Computed values

The zirconium-sulfur pair (Zr_Hf–S_O) in baddeleyite-type HfO₂ (charge +1, spin 1/2, on the O site with 3 Hf at a mean 2.08 Å, about C1 symmetry, nucleus: Zr with 6 O at 2.04 to 2.23 Å and 1 S at 2.89 Å, part of the defect, 2.89 Å from the atom with the most spin) was studied in HSE06 (remark: this charge is never the stable one; the isotropic part is numerically unsure by about 3 MHz; the isotropic part lacks core polarization), where its principal ⁹¹Zr hyperfine value (smallest in size) equals -0.95 MHz, its principal ⁹¹Zr hyperfine value (middle in size) equals -1.22 MHz and its principal ⁹¹Zr hyperfine value (largest in size) equals -10.0 MHz.
Within r2SCAN+rVV10, Ga-substituted polar orthorhombic Hf₀.₇₅Zr₀.₂₅O₂ with Ga on 12.5% of cation sites and 3.12% of the O sites vacant to compensate it (stress-free, Hf₂₁Zr₇Ga₄O₆₂ SQS supercell, one configuration) (remark: not checked against measurements) is found to have a lattice constant a of 5.243 Å, a lattice constant b of 5.007 Å and a lattice constant c of 5.051 Å.
Iridium replacing gallium in hexagonal GaN (charge +2, atom: Ga with 4 N at 1.92 to 2.02 Å, 3.2 Å from the defect) was studied in PBEsol ΔSCF on r2SCAN geometries (remark: such values missed their lab check, which had only other elements), where its core-level Ga 2p binding-energy shift (relative to the perfect crystal) equals 0.81 eV.
Ordered Al-for-Ge substitution (1 per 16 Ge sites) in Ge (Fd3̄m) (charge-neutral Ge₁₅Al cell with F4̄3m symmetry, sheared on the (111) plane in the [112̄] direction, remaining stresses relaxed to zero) was studied in r2SCAN, where its distance between the Ge-Ge neighbours that the load stretches most (at 17.5% shear strain) equals 2.501 Å, its distance between the Ge-Ge neighbours that the load stretches most (at 21% shear strain) equals 2.512 Å, its distance between the Ge-Ge neighbours that the load stretches most (at 24.5% shear strain) equals 2.522 Å, its distance between the Ge-Ge neighbours that the load stretches most (at 28% shear strain) equals 2.531 Å, its distance between the Ge-Ge neighbours that the load stretches most (at 31.5% shear strain) equals 2.539 Å and its distance between the Ge-Ge neighbours that the load stretches most (at 35% shear strain) equals 2.549 Å.